First-principles data

HfZrO4 [Cmmm], Pb on Zr's site / DD-RSH-CAM (remark: this charge state isn't settled) / nearest-neighbor Pb-O distance (charge state -2): 2.33 Å / lead displacement from the lattice site in the -2 charge state: 0.00 Å
wurtzite ZnO [P63mc], Pb on Zn's site / r2SCAN / nearest-neighbor Pb-O distance (charge state +2): 2.08 Å / lead displacement from the lattice site in the +2 charge state: 0.03 Å / nearest-neighbor Pb-O distance (charge state +1): 2.18 Å / lead displacement from the lattice site in the +1 charge state: 0.04 Å / nearest-neighbor Pb-O distance (charge state 0): 2.28 Å / lead displacement from the lattice site in the 0 charge state: 0.11 Å